Calculated properties

Task: estimate the ωB97M-V/SMD//B3LYP-D4 with no outer waters result for [Pb(NH₃)₅]²⁺ dissolved in water (roughly square pyramidal, singlet).
Answer: Pb charge in Knizia's intrinsic atomic orbital scheme 1.15 e, average IAO charge per NH3 ligand 0.17 e and IAO partial charge of the most positively charged hydrogen atom 0.333 e

Q: What does ωB97M-V/SMD//B3LYP-D4 with no outer waters give for [Pb(HO₂)₃]- in aqueous media (distorted trigonal pyramidal, singlet, ligand bound by 3 O, protonated at O ×3; ligand, in any protonation state: peroxide)?
A: The Pb charge in Knizia's intrinsic atomic orbital scheme is 1.23 e, the mean intrinsic atomic orbital (IAO) charge per HO₂ ligand is -0.74 e and the IAO partial charge of the most positively charged hydrogen atom is 0.368 e.

Q: What does ωB97M-V/SMD//B3LYP-D4 with no outer waters give for [Pb(NO₃)(OH)(H₂O)₂]⁰(aq) (roughly square pyramidal, singlet, ligand bound by 2 O; ligand, in any protonation state: nitrate)?
A: The Pb charge in Knizia's intrinsic atomic orbital scheme is 1.26 e, the q_IAO(NO₃ ligand) is -0.83 e, the average net charge per water ligand from IAO population analysis is 0.11 e, the IAO fragment charge of the hydroxido ligand is -0.65 e and the IAO partial charge of the most positively charged hydrogen atom is 0.426 e.

Task: estimate the ωB97M-V/SMD//B3LYP-D4 with no outer waters result for [Pb(NH₂OH)(H₂O)₅]²⁺ dissolved in water (distorted pentagonal pyramidal, singlet, ligand bound by 1 O on N, protonated at amine N; ligand, in any protonation state: hydroxylamine).
Answer: Pb charge in Knizia's intrinsic atomic orbital scheme 1.29 e, q_IAO(NH₂OH ligand) 0.19 e, average net charge per water ligand from IAO population analysis 0.10 e and IAO partial charge of the most positively charged hydrogen atom 0.425 e